## a-In–Ga–Zn–O with cation ratio In:Ga:Zn = 4:1:1, In atom (neighbours O at 2.07, 2.08, 2.17, 2.17 and 2.44 Å; nearest metal Ga at 3.00 Å), defect-free, quenched sample 6
HSE06 ΔSCF on r2SCAN geometries results
remark: not checked against measurements; a learned potential made the glass
In 3d chemical shift in binding energy, referenced to the average of all In sites in the defect-free film: 0.37 eV

## a-In–Ga–Zn–O with cation ratio In:Ga:Zn = 1:2:1, In atom (neighbours O at 2.13, 2.15, 2.22, 2.36 and 2.64 Å; H at 1.70 Å; nearest metal Zn at 2.87 Å; 1.7 Å from the defect) at interstitial H (charge -1; as H on metal; nearest metals In at 1.7 Å, Ga at 2.5 Å, Ga at 3.1 Å, Ga at 3.1 Å and In at 3.2 Å)
HSE06 ΔSCF on r2SCAN geometries results
remark: not checked against measurements; a learned potential made the glass; usually not the lowest form at this charge; without the cell's charged background, about 0.2 eV higher per unit of positive charge
In 3d chemical shift in binding energy, referenced to the average of all In sites in the defect-free film: -0.33 eV

## a-In–Ga–Zn–O with cation ratio In:Ga:Zn = 4:2:3, In atom (with a share of the trapped electrons; neighbours O at 2.14, 2.22, 2.27 and 2.36 Å; nearest metal In at 2.84 Å; 1.84 Å from the defect) at an O vacancy holding one H (charge -1; as H on metal; the missing O was bonded to 2 In and 1 Ga; nearest metals In at 1.8 Å, In at 1.8 Å, Ga at 2.1 Å, In at 3.1 Å and Ga at 3.2 Å)
HSE06 ΔSCF on r2SCAN geometries results
remark: not checked against measurements; a learned potential made the glass; it may ionize in a larger cell; metals trap two of the electrons, and in HSE06 such forms are almost never as stable as charge +1; without the cell's charged background, about 0.2 eV higher per unit of positive charge
In 3d chemical shift in binding energy, referenced to the average of all In sites in the defect-free film: -0.17 eV

## a-In–Ga–Zn–O with cation ratio In:Ga:Zn = 10:1:1, In atom (neighbours O at 2.05, 2.13, 2.15, 2.28 and 2.29 Å; H at 1.92 Å; nearest metal In at 3.19 Å; 1.92 Å from the defect) at interstitial H (charge -1; as H on metal; nearest metals In at 1.9 Å, In at 2.1 Å, Ga at 2.3 Å, Ga at 2.6 Å and In at 2.8 Å)
r2SCAN ΔSCF results
remark: not checked against measurements; a learned potential made the glass; usually not the lowest form at this charge; without the cell's charged background, about 0.2 eV higher per unit of positive charge
In 3d chemical shift in binding energy, referenced to the average of all In sites in the defect-free film: -0.40 eV